First-principles data

| Compound | Case | Functional | Remark | Result |
|---|---|---|---|---|
| α-cristobalite SiO₂(101) with a single-silanol density of 4.9 nm⁻² | band of the antisymmetric Si-C stretch of CH3 bonded to Si (mixed with the rock of CH3 bonded to Si; skeletal bend at Si bonded to two C, N and O; one mode per cell) at the reacting site after the step O-H* + SiMe2(NMe2)2 → O-SiMe2(NMe2)* + HNMe2, 1.6 nm² cell | DFT-PBEsol | the product may have lower forms | mean length of the stretching bonds 1.857 Å |
| otherwise H-terminated Si(110) | band of the Ge-Si stretch of SiH3 bonded to Ge (2 modes per cell) at the reacting site after the step Si2H6(g) → SiH3* + SiH3* (at two bonded surface atoms (bare Ge and bare Ge)), 1.3 nm² cell | r²SCAN+rVV10 | the product may have lower forms | mean length of the stretching bonds 2.394 Å; Cartesian force constant between the bond's two atoms (along the bond) 7.9 eV/Å² |
| hydroxylated (-111) surface of monoclinic HfO₂ with 2.3 terminal OH/nm² and 2.3 bridging OH/nm² | band of the O-H stretch of hydrogen-bonded OH bonded to two Hf (one mode per cell) at the reacting site before the step Mo(CO)6 → Mo(CO)5* + CO, 1.3 nm² cell | DFT-PBEsol | - | mean length of the stretching bonds 1.030 Å |
| β-Si₃N₄(0001) covered with NH₂ (6.0 nm⁻²) and NH (6.0 nm⁻²) | band of the antisymmetric Si-N stretch of NH bonded to two Si (mixed with the bend of NH bonded to two Si; motion of the slab's own bonds; 9 modes per cell), 1.5 nm² cell | r²SCAN+rVV10 | - | mean length of the stretching bonds 1.709 Å; Cartesian force constant between the bond's two atoms (along the bond) 20.4 eV/Å²; share of the named motion in the band 60 % |